Computed values

r2SCAN+rVV10 predicts that a monolayer of GeS isostructural with SnS (at -2% biaxial strain, uniform polarization reversal at fixed lattice, s is the path length over all atoms) (remark: not checked against measurements) has a polar displacement of the metals along the armchair axis at s = 0.19 Å of 0.56 Å, a polar displacement of the metals along the armchair axis at s = 0.4 Å of 0.40 Å, a polar displacement of the metals along the armchair axis at s = 0.64 Å of 0.23 Å, a polar displacement of the metals along the armchair axis at s = 0.98 Å of 0.03 Å and a polar displacement of the metals along the armchair axis at s = 1.35 Å of 0.00 Å.